Computed values

## AgCu2Sn4 (R-3m), (10-11) surface, 11.2 Å film
SOGGA results
remark: doubtful: it includes the strain energy of another functional's geometry
surface energy γ: 0.8 J/m2

## Ti3RhPt2, (110) film, about 8 Å thick ({110} on the underlying tetragonal axes)
PBEsol results
calculated E<sub>gap</sub>: 0.0 eV

## ScTaRuIr (F-43m, No. 216), tantalum-site hafnium, 1 in 8
r2SCAN results
DOS near E<sub>F</sub> (about ±0.4 eV): 0.769 states/eV per atom

## ZnIn<sub>2</sub>Se<sub>4</sub> (zinc indium selenide), zinc-site lithium in a sheet, 1 in 4
PBEsol results
substitutional energy: 0.4 eV

## Fe<sub>2</sub>Co<sub>3</sub>Pd<sub>3</sub> (P3m1, No. 156), (11-20) surface plane, 5.3 Å film
HSE06 results
remark: doubtful: it includes the strain energy of another functional's geometry
surface energy γ: 1.9 J/m2

## In<sub>5</sub>Al<sub>2</sub>Sb<sub>7</sub> (Cm, No. 8), indium-site gallium (site 1 of 5), 1 in 15
RS-DDH results
calculated max. energy gap near E<sub>F</sub>: 0.459 eV
calculated occupied-unoccupied gap: 0.459 eV

## Nb<sub>4</sub>GeC<sub>2</sub>Sb (P-6m2, No. 187)
vdW-DF2 results
calculated E<sub>gap</sub>: 0.0 eV

## 6R-tantalum(IV) selenide (R3m, No. 160), tantalum-site tungsten (site 1 of 2), 1 in 8
optB88-vdW results
remark: doubtful: it includes the strain energy of another functional's geometry
substitutional energy: 1.6 eV

## CoPtNi<sub>2</sub>Si<sub>5</sub> (P3m1, No. 156), (11-20) surface plane, 7.5 Å film
TASK results
DOS near E<sub>F</sub> (about ±0.2 eV): 0.368 states/eV per atom

## In2Te4S (C2/m)
PET-MAD-S 1.6+D3(BJ) (machine-learned potential) results
cell volume per atom: 32 Å^3/atom

## BaPd<sub>2</sub>Al (R-3m, No. 166), neutral barium-site vacancy, 52-atom cell, from the pure elements
r2SCAN results
defect formation enthalpy ΔH<sub>f</sub>: 3.0 eV

## GdNiAl (P-62m, No. 189), gadolinium-site lutetium, 1 in 9
PBEsol results
lattice parameter a: 6.823 Å
cell parameter along the c axis: 3.936 Å
average of the 11 shortest interatomic distances from the doping site: 2.977 Å
volume change per atom: -0.642 %

## Co2S25 (P1), middle pair
HSE06 results
calculated occupied-unoccupied gap: 1.101 eV

## AgAu<sub>7</sub>Sn<sub>8</sub>Sb<sub>8</sub> (P1, No. 1)
PET-MAD-S 1.6 (machine-learned potential) results
ΔE<sub>f</sub>: -0.1 eV per atom

## Y<sub>2</sub>SnC (R-3m, No. 166), (11-20) surface plane, 7.2 Å film
SOGGA results
remark: doubtful: it includes the strain energy of another functional's geometry
surface energy γ: 1.3 J/m2

## La<sub>3</sub>GaO (C2/m, No. 12), (1 1 0) surface plane, 12.4 Å film
PBEsol results
DOS near E<sub>F</sub> (about ±0.2 eV): 0.932 states/eV per atom

## zinc-blende gallium monophosphide (F-43m, No. 216), gallium-site zirconium, 1 in 16
PBEsol results
remark: doubtful: the moment doesn't fit the electron count, so bands are partly filled on this k-mesh
calculated max. energy gap near E<sub>F</sub>: 1.043 eV
calculated occupied-unoccupied gap: 0.000 eV
measured: undoped GaP (cubic, F-43m): band gap 2.26 eV (300 K)

## 2H-NbTe2 (P63/mmc), neutral Nb vacancy, 24-atom cell
r2SCAN+rVV10 results
DOS near E<sub>F</sub> (about ±0.4 eV): 0.582 states/eV per atom

## Ta5NbW6 (Immm)
PET-MAD-S 1.6 (machine-learned potential) results
cell volume per atom: 17 Å^3/atom

## BaAgSi (P6<sub>3</sub>/mmc, No. 194)
HSE06 results
remark: doubtful: it includes the strain energy of another functional's geometry
ΔE<sub>f</sub>: -0.3 eV per atom

## YHOS (P2<sub>1</sub>/m, No. 11)
r2SCAN results
arithmetic mean of the Voigt and Reuss shear moduli: 34.14 GPa
VRH-averaged elastic modulus E: 88.89 GPa
ν<sub>VRH</sub>: 0.302
longitudinal sound speed in the polycrystalline material: 5.701 km/s
polycrystalline shear wave velocity: 3.037 km/s
θ<sub>D</sub> from elastic constants: 405.4 K

## Sr2TiTaO6 (Fm-3m), neutral Ti-on-Ta antisite, 40-atom cell
PBEsol results
DOS near E<sub>F</sub> (about ±0.4 eV): 0.184 states/eV per atom

## Y<sub>3</sub>Zr<sub>2</sub>N<sub>4</sub> (P-3m1, No. 164), neutral zirconium-on-yttrium antisite (6-fold site), 36-atom cell
LDA results
DOS near E<sub>F</sub> (about ±0.4 eV): 0.394 states/eV per atom

## Y<sub>3</sub>Pt<sub>2</sub>AuZn<sub>3</sub> (P-62m, No. 189), (10-10) surface plane, 12.6 Å film
r2SCAN results
avg. NN distance r<sub>NN</sub>: 2.752 Å
slab thickness between the outermost nuclei: 11.17 Å
smallest interatomic separation: 2.658 Å